First-principles data

Task: estimate the DFT (r2SCAN) result for a (112̄0) slab of Co6 Ge6 Zr1 (space group P6/mmm, hexagonal) (spin-paired calculation).
Answer: work function 4.6 eV